Simulation summary

bartelkeite (PbFeGe3O7(OH)2·H2O), at 300 K by r2SCAN+U => four-phonon share of heat-carrying phonon scattering in per cent 8, wave-like tunneling share of κ_L in percent 19
Rb3BiF7 in Cm by r2SCAN => electron effective mass 17.00 m₀
LuOsH5 in Cmcm, 189Os Mössbauer spectrum by r2SCAN => Os quadrupole coupling constant 25.52 mm/s, principal component of the electric field gradient at the osmium site 35.8 ×10²¹ V/m², EFG asymmetry (Os) 0.03
(O2)ZrF5 in Cmmm by r2SCAN+rVV10 shifted to the HSE06 gap => optical constant n at 589 nm 1.37
BaCa2Y in P4/mmm by r2SCAN => D(E_F) 0.77 per eV per atom, γ_band 7.28 mJ/(mol K²)
Hf3Fe8Al in R3m by r2SCAN + spin-orbit coupling => magnetocrystalline anisotropy energy per unit volume -0.10 MJ/m³, magnetocrystalline anisotropy energy -0.013 meV per magnetic atom
CaBi2MnO6 in R3 by r2SCAN+U => 298 K rms displacement ⟨u_c²⟩^(1/2) of oxygen atoms 0.096 Å, rms vibrational amplitude of oxygen in a direction perpendicular to c at 298 K 0.098 Å
ScHf2Pt3 in Pmmn by r2SCAN => principal component of the electric field gradient at the hafnium site -3.04 ×10²¹ V/m², EFG asymmetry (Hf) 0.40
V4FeRu3 in Pmmm by r2SCAN + spin-orbit coupling => magnetocrystalline anisotropy energy per unit volume 0.21 MJ/m³, magnetocrystalline anisotropy energy 0.035 meV per magnetic atom
Mg3In2S6 in R3 by r2SCAN+rVV10 => rms vibrational amplitude of magnesium along a single axis at T = 298 K 0.122 Å, rms vibrational amplitude of indium along a single axis at T = 298 K 0.117 Å, rms vibrational amplitude of sulfur along a single axis at T = 298 K 0.119 Å
Nb4Al2CN in P-3m1 by r2SCAN => lowest plasmon frequency 18.80 eV, hyperbolic bandwidth 0.00 eV
KNaAuP in P21/m by r2SCAN+rVV10 shifted to the HSE06 gap => α_dir(589 nm) 24 per μm, η_max of an ideal 0.5 μm thick solar cell (direct transitions only) 23.3 %
In9GaBi2 in P4/mmm by r2SCAN => hull distance 90 meV per atom
chalcopyrite LiInSe2 by r2SCAN+rVV10 and r2SCAN => hole effective mass including the polaron correction 1.0 m₀
Cu2InGaTe2Se2 in C2, substitutional F impurity at the Se site (F_Se) by DD-RSH-CAM => (+1/−1) defect level above the top of the valence band 0.86 eV, (+1/−1) defect level below the bottom of the conduction band 0.43 eV
Sc3PdAu2 in P4/mmm by r2SCAN => principal component of the electric field gradient at the gold site -1.43 ×10²¹ V/m², EFG asymmetry (Au) 0.00
Y(HCO2)3 in R3m by r2SCAN => phonon entropy S_ph(50 K) 9 J/(mol K)
CaBr2·6H2O in P321 by r2SCAN+rVV10 => 298 K rms displacement ⟨u_c²⟩^(1/2) of calcium atoms 0.109 Å, rms vibrational amplitude of calcium in a direction perpendicular to c at 298 K 0.121 Å, 298 K rms displacement ⟨u_c²⟩^(1/2) of oxygen atoms 0.161 Å, rms vibrational amplitude of oxygen in a direction perpendicular to c at 298 K 0.138 Å, 298 K rms displacement ⟨u_c²⟩^(1/2) of hydrogen atoms 0.230 Å, rms vibrational amplitude of hydrogen in a direction perpendicular to c at 298 K 0.197 Å
orthorhombic barium zinc fluoride (110)/orthorhombic zinc monoarsenide (010) interface by r2SCAN+rVV10 with HSE06 band edges => valence band offset ΔE_v (positive if lower in ZnAs) -4.08 eV, conduction band offset ΔE_c (positive if lower in ZnAs) 2.17 eV
ZrCo2 in P63/mmc by r2SCAN + spin-orbit coupling => orbital moment μ_L of Zr for spins parallel to the c axis -0.023 μB, orbital contribution to the Zr magnetic moment with spins oriented along the a axis -0.022 μB
Sc4NiRh2Au in R-3m, 197Au Mössbauer spectrum by r2SCAN => QS(Au) -0.23 mm/s, principal component of the electric field gradient at the gold site -2.15 ×10²¹ V/m², EFG asymmetry (Au) 0.00
LiFeBr4 in I-4 by r2SCAN + spin-orbit coupling => Fe orbital moment for magnetization along [0 1 0.94] 0.065 μB, Br orbital moment for magnetization along [0 1 0.94] 0.014 μB, Fe orbital moment for magnetization along [1 −0.01 0] 0.065 μB, Br orbital moment for magnetization along [1 −0.01 0] 0.014 μB
Y3Ir in Cmcm by r2SCAN => principal component of the electric field gradient at the iridium site 22.2 ×10²¹ V/m², EFG asymmetry (Ir) 0.42, Ir quadrupolar coupling constant C_Q (absolute value) 438 MHz, highest ν_NQR(Ir) 225 MHz
CsKAs2P in Fmmm by r2SCAN+rVV10 shifted to the HSE06 gap => optical constant n at 589 nm 1.79